First-principles data

Formula	Case	Method	Remark	Quadrupole coupling C_Q of ¹⁷O [MHz]	Field-gradient asymmetry η
amorphous In-Ga-Zn-O (In:Ga:Zn = 2:1:2)	O atom (bonded to 2 Ga and 2 Zn; 2.83 Å from the defect) at an O vacancy holding two H (charge +2; as one H on metal and a hydroxyl; the missing O was bonded to 3 In and 1 Ga; nearest metals Ga at 1.8 Å, In at 2.3 Å, In at 2.5 Å, In at 2.5 Å and Ga at 3.6 Å)	r2SCAN	such values missed their lab check; a learned potential made the glass; the sign means little, as η is near 1	2.59	0.92